compound	symmetry	system	theory	remark	result
stannite-type CuMn2InSe4	I-42m, no. 121	point defect V_Mn[0], 32-atom cell, from the pure elements	N12	doubtful: it includes the strain energy of another functional's geometry	energy of formation 1.24 eV
RbInAs	C2/m, no. 12	point defect Pb_In, 1 in 12	SCAN+rVV10	doubtful: it includes the strain energy of another functional's geometry	substitution energy 0.89 eV
LaRu2AlO6	Pmn2_1, no. 31	point defect Ba_La, 1 in 4	PBEsol	-	average DOS within approximately ±0.4 eV of the Fermi level 0.636 states/eV per atom
Zn3Ga2Se6	R3, no. 146	point defect V_Ga[0] (site 2 of 2), 44-atom cell	r²SCAN	doubtful: the moment doesn't fit the electron count, so bands are partly filled on this k-mesh	total magnetization of the cell 1.265 μB; highest spin magnetic moment among all atomic sites 0.293 μB
Sc6Si2C	Fm-3m, no. 225	-	PBEsol	-	average DOS within approximately ±0.4 eV of the Fermi level 0.894 states/eV per atom
PtAu2	P-3m1, no. 164	-	GAM	-	average DOS within approximately ±0.2 eV of the Fermi level 0.416 states/eV per atom; ⟨vF⟩ 8.015 10⁵ m/s
Y4ScAs5	I4/m, no. 87	-	BLYP	-	calculated band gap 0.00 eV
Mg6LaSc	P4/mmm	Zr substituting for Sc, 1 in 4	r²SCAN	-	a-axis lattice constant 5.159 Å; lattice parameter c 7.332 Å; average distance from the dopant site to its 8 nearest neighbors 3.075 Å; atomic volume change ΔΩ/Ω0 -0.609 %
Rb2AuCl	R-3m, no. 166	point defect V_Cl[0], 28-atom cell, from the pure elements	PBEsol+D3(BJ)	doubtful: the run may have ended in a false, metastable or unconverged electronic or spin state	energy of formation 4.85 eV
CsTiO6I	P312, no. 149	point defect Ar_i[0], 27-atom cell	HSEsol	-	calculated largest gap near EF 3.634 eV; calculated E_gap (HOMO-LUMO) 3.634 eV
ZrTi5Fe4Cu2	I4/mmm	-	PBEsol	-	calculated band gap 0.00 eV
Sr2Pt2Pd2P3	I-4m2	(100) surface, 8.3 Å film	SOGGA	-	average DOS within approximately ±0.2 eV of the Fermi level 0.467 states/eV per atom
Pt3Ag(11-20) slab	R-3m, no. 166	4.1 Å film	r2SCAN+SOC	-	average DOS within approximately ±0.2 eV of the Fermi level 1.360 states/eV per atom
Zr4PtCu	P4/mmm, no. 123	point defect V_Cu[0], 24-atom cell, from the pure elements	r²SCAN	-	energy of formation 1.19 eV
In3Ga2As2Sb3	F222, no. 22	point defect Cd_In (next to 4 As), 1 in 9	MS-B86bl	doubtful: it includes the strain energy of another functional's geometry	substitution energy 0.60 eV
Cd5ZnS4Se2	P3m1, no. 156	point defect Zn_Se[0] (site 1 of 2), 36-atom cell, from the pure elements	BLYP	doubtful: it includes the strain energy of another functional's geometry	energy of formation 2.80 eV
Sr5Pd2Ag	Fmmm, no. 69	point defect V_Sr[0] (3-fold site), 32-atom cell, from the pure elements	r²SCAN	-	energy of formation 1.27 eV
Eu2Sn2O7	Fd-3m	-	PBEsol	-	average DOS within approximately ±0.4 eV of the Fermi level 0.801 states/eV per atom; degree of spin polarisation around EF 99.88 %; highest spin magnetic moment among all atomic sites 6.068 μB
Li2MgGeTe4	I-4	neutral Li vacancy (site 2 of 2), 32-atom cell, from the pure elements	HSE06	doubtful: it includes the strain energy of another functional's geometry	energy of formation 3.07 eV
Na2LiSc6Nb3N12	Fmm2, no. 42	-	HSE06	-	calculated band gap 1.93 eV
W2Re2SSe7	P1, no. 1	-	LDA	-	average DOS within approximately ±0.4 eV of the Fermi level 0.387 states/eV per atom
CoPd3Ni3	Imm2, no. 44	-	PBEsol	-	a-axis lattice constant 2.629 Å; b 3.546 Å; lattice parameter c 18.55 Å; volumetric mass density 10.65 g/cm3; mean NN distance 2.487 Å; smallest interatomic separation 2.357 Å
CoAg3Cu2(100) slab	C2/m, no. 12	4.1 Å film	r²SCAN	-	average DOS within approximately ±0.2 eV of the Fermi level 0.406 states/eV per atom; degree of spin polarisation around EF -33.16 %; highest spin magnetic moment among all atomic sites 1.918 μB
copper(III) fluoride (CuF3)	Im-3, no. 204	point defect V_F[0], 32-atom cell	PBEsol	-	average DOS within approximately ±0.4 eV of the Fermi level 0.474 states/eV per atom